compound  system  method  remark  relative enthalpy ΔH at 298 K (isolated reactants taken as zero) [kJ mol⁻¹]
reactant complex of the gas-phase abstraction ScCp2Cl + H → ScCp2 + HCl  doublet  PBE0-D3(BJ)//ωB97X-D3(BJ)  not checked against measurements  -20.9
intermediate formed when TaCl5 undergoes gas-phase ligand exchange with Ga(CH3)3 to yield Ta(CH3)Cl4 and Ga(CH3)2Cl  singlet, with both the old and the new bonds  r2SCAN-D4//ωB97X-D3(BJ)  not checked against measurements  -46.5
pre-reactive complex for gas-phase ligand exchange between TaH3I2 and AlH3 to form TaH4I and AlH2I  singlet  ωB97M-V//ωB97X-D3(BJ)  not checked against measurements  -176.1
the product complex of the gas-phase ligand exchange Co(acac)2 + AlH(CH3)2 → CoH(acac) + Al(acac)(CH3)2  quartet; acac: acetylacetonate  PW6B95-D3(BJ)//ωB97X-D3(BJ)  not checked against measurements  -134.8
the reactant complex of the gas-phase abstraction Ru(Me-amd)2(CO)2 + CH3 → Ru(CH3NC(CH2)NCH3)(Me-amd)(CO)2 + CH4  doublet; Me-amd: N,N'-dimethylacetamidinate  PBE0-D3(BJ)//ωB97X-D3(BJ)  not checked against measurements  -5.5
pre-reactive complex for gas-phase ligand exchange between MoCl5 and In(CH3)3 to form Mo(CH3)Cl4 and In(CH3)2Cl  doublet  PW6B95-D3(BJ)//ωB97X-D3(BJ)  not checked against measurements  -30.6
pre-reaction complex of the gas-phase protolysis Nb(NH2)F4 + NH3 → Nb(NH2)2F3 + HF  singlet  PBE0-D3(BJ)//ωB97X-D3(BJ)  not checked against measurements  -83.8
product complex of the gas-phase abstraction Pt(CH3)2(cod) + O → Pt(CH2)(CH3)(cod) + OH  triplet; cod: 1,5-cyclooctadiene  ωB97M-V//ωB97X-D3(BJ)  not checked against measurements  -92.1
intermediate formed when InF3 undergoes gas-phase ligand exchange with SiH2I2 to yield InF2I and SiH2FI  singlet, with both the old and the new bonds, off the path  PBE0-D3(BJ)//ωB97X-D3(BJ)  not checked against measurements  -73.1
product complex of the gas-phase ligand exchange Sb(N(CH3)2)3 + Zn(C2H5)2 → Sb(N(CH3)2)2(C2H5) + Zn(N(CH3)2)(C2H5)  singlet  ωB97M-V//ωB97X-D3(BJ)  not checked against measurements  -87.6
reactant complex of the gas-phase ligand exchange Zr(N(CH3)2)4 + Zn(C2H5)2 → Zr(N(CH3)2)3(C2H5) + Zn(N(CH3)2)(C2H5)  singlet  r2SCAN-D4//ωB97X-D3(BJ)  not checked against measurements  -38.6
the product complex of the gas-phase ligand exchange WH2Br3 + AlH3 → WH3Br2 + AlH2Br  doublet  PBE0-D3(BJ)//ωB97X-D3(BJ)  not checked against measurements; strong spin-orbit coupling is left out  -188.6
the product complex of the gas-phase ligand exchange ReCl5 + SiH2I2 → ReCl4I + SiH2ClI  triplet  PW6B95-D3(BJ)//ωB97X-D3(BJ)  not checked against measurements; strong spin-orbit coupling is left out  -50.1
pre-reactive complex for gas-phase ligand exchange between Si(CH3)3(OCH3) and Al(CH3)3 to form Si(CH3)4 and Al(CH3O)(CH3)2  singlet  PBE0-D3(BJ)//ωB97X-D3(BJ)  not checked against measurements  -78.8
pre-reactive complex for gas-phase ligand exchange between W(CH3)2F4 and Al(CH3)3 to form W(CH3)3F3 and Al(CH3)2F  singlet  PW6B95-D3(BJ)//ωB97X-D3(BJ)  not checked against measurements  -56.8
post-reaction complex of the abstraction Al(C2H5)3 + O → Al(CH3CH)(C2H5)2 + OH in the gas phase  triplet  PW6B95-D3(BJ)//ωB97X-D3(BJ)  not checked against measurements  -294.7